With r2SCAN+rVV10, we obtain for NbW₇Se₁₆ [#187] a volume of 20.8 Å³/atom. Calculations on Cu24RhTi3Mo4Se32 [I-42m] with r2SCAN yield a density of 5.50 g/cm³, an energy above competing phases of 23 meV/atom, a cohesive energy of 3.85 eV/atom and a states at Fermi level of 0.23 per eV per atom.